{"compound": "HfC", "space_group": "Fm-3m", "system": "in tension along [111], other stresses relaxed", "method": "r2SCAN meta-GGA", "true stress at 15% elongation [GPa]": 59.8}
{"compound": "β-Si₃N₄", "system": "Ge-B pair (Ge_Si–B_Si), charge 0, spin 1/2, about Cs symmetry, nucleus: Ge with 4 N at 1.81 to 1.89 Å, part of the defect, 1.89 Å from the atom with the most spin", "method": "PBEsol on HSE06 geometries", "remark": "the isotropic part lacks core polarization", "isotropic hyperfine coupling A_iso of the ⁷³Ge nucleus [MHz]": 10.9, "uniaxial part (A∥ − A_iso)/2 of the Ge-73 hyperfine tensor [MHz]": 0.39}